First-principles data

brookite TiO₂(010) (Pbca, free-standing slab, 2 cation layers), indices based on a 9.2 × 5.4 × 5.1 Å unit cell, bare surfaces
functional: PBEsol on r²SCAN+rVV10 geometries
remark: not checked against measurements; the film left that phase as it relaxed, and what it became depends on the search; these methods wrongly put other TiO2 phases below rutile
energy difference ΔE relative to the bulk tetragonal rutile (P42/mnm) phase: 533.3 meV per cation